DFT results

At the r²SCAN level, the (001) surface of BeTl2GeTe4 (I-42m) (16.4 Å film) shows a conduction band minimum below the vacuum level of 4.54 eV. At the optB88-vdW level, selenium replacing iodine (Se_I) in ZrIBr2 (Amm2) (site fraction 1/8) (remark: doubtful: it includes the strain energy of another functional's geometry) shows a substitutional energy of 0.01 eV. According to MS0, Co3Y2Ge (R-3m) has a density of states within about 0.4 eV of the Fermi energy of 0.919 states/eV per atom. At the HSE06 level, Ti3Pb2BaO9 (Pm) shows a computed largest energy gap near the Fermi level of 3.253 eV and a computed energy of the lowest unoccupied state relative to the highest occupied state of 3.253 eV. At the GGA-PBEsol level, the (10-10) surface of Co3Ta2Si (P63/mmc) (film 12.5 angstroms in thickness) shows a computed band gap of 0.00 eV. At the LDA level, Sn substituting for In (site 2 of 4) in In7AsSb6 (I-4m2) (1 in 14) (remark: doubtful: it includes the strain energy of another functional's geometry) shows a substitutional energy of 0.79 eV. According to GGA-PBEsol, rhodium replacing iron (Rh_Fe) (next to 4 Fe and 4 Ge) in CoFe2Ge (F-43m) (site fraction 1/16) has a substitutional energy of -0.21 eV. At the LDA level, niobium replacing zinc (Nb_Zn) in stannite ZnCu2SiTe4 (I-42m) (site fraction 1/4) (remark: doubtful: the moment doesn't fit the electron count, so bands are partly filled on this k-mesh) shows a total spin moment per cell of 0.655 Bohr magnetons and a largest local magnetic moment (spin contribution) of 0.413 Bohr magnetons.